Crystal	Space group	Case	Functional	Result
Sc2InSe	R3m	same cell size and shape as Sc2InS	HSE06 hybrid DFT	density of states N(E) averaged over approximately E_F ± 0.2 eV 0.422 states/eV per atom; average Fermi velocity 4.763 10⁵ m/s
Hf4CrC2Te	P-6m2	same cell size and shape as Hf4AlC2Te	DFT (PBEsol)	density of states N(E) averaged over approximately E_F ± 0.2 eV 0.398 states/eV per atom; spin polarisation in the vicinity of the Fermi level 20.05 %; highest spin magnetic moment among all atomic sites 2.583 μ_B
In4GaN4As	I-4m2	-	rev-vdW-DF2	density of states N(E) averaged over approximately E_F ± 0.2 eV 0.138 states/eV per atom
BaPd3Ge	I4mm	-	SCAN	density of states N(E) averaged over approximately E_F ± 0.2 eV 0.296 states/eV per atom
Au3Cd	I4/mmm	+1% uniaxial strain along [110]	DFT-LDA	density of states N(E) averaged over approximately E_F ± 0.2 eV 0.297 states/eV per atom; average Fermi velocity 12.86 10⁵ m/s; strain energy 0.462 meV atom⁻¹; uniaxial stress (tension positive) 0.723 GPa
CaPdAl6	P4/mmm	-	r2SCAN meta-GGA	density of states N(E) averaged over approximately E_F ± 0.2 eV 0.282 states/eV per atom
CaAuSb	P63mc	+2.4% isotropic strain within the (10-10) plane	WC	density of states N(E) averaged over approximately E_F ± 0.2 eV 0.049 states/eV per atom; strain energy 7.933 meV atom⁻¹; direction-averaged in-plane stress σ_ip (positive for tension) 2.101 GPa
Sc4InSeS2	P2/m	-	DFT-LDA	density of states N(E) averaged over approximately E_F ± 0.2 eV 0.504 states/eV per atom